Sc2NiSi3 (Pmmn)
functional: r²SCAN
mean formation energy of a set of vacancies: 1.76 eV

orthorhombic Ge3Y (Cmcm, orthorhombic)
functional: r²SCAN
mean formation energy of a set of vacancies: 1.55 eV

orthorhombic Dy2InSi2 (Pbam, orthorhombic)
functional: r²SCAN
mean formation energy of a set of vacancies: 1.16 eV

hexagonal Ga2Ni3Sc (P6_3/mmc, hexagonal)
functional: r²SCAN
mean formation energy of a set of vacancies: 1.36 eV

Pd2Si3 (P63/mmc)
functional: r²SCAN
mean formation energy of a set of vacancies: 0.59 eV

tetragonal Fe5Ni4 (I4/mmm, tetragonal)
functional: r²SCAN
mean formation energy of a set of vacancies: 1.68 eV

rhombohedral AlCoFe6 (R3m, rhombohedral)
functional: r²SCAN
mean formation energy of a set of vacancies: 1.36 eV

cubic C4Ta3Ti (Pm-3m, cubic)
functional: r²SCAN
mean formation energy of a set of vacancies: 1.93 eV

monoclinic Co5Fe2Ni5 (C2/m, monoclinic)
functional: r²SCAN
mean formation energy of a set of vacancies: 1.69 eV

FeNi12Ge3 (Im-3m)
functional: r²SCAN
mean formation energy of a set of vacancies: 1.33 eV

tetragonal FeNi14Ti (P4/mmm, tetragonal)
functional: r²SCAN
mean formation energy of a set of vacancies: 1.17 eV

Ni5GaAl2 (Cmmm)
functional: r²SCAN
mean formation energy of a set of vacancies: 1.27 eV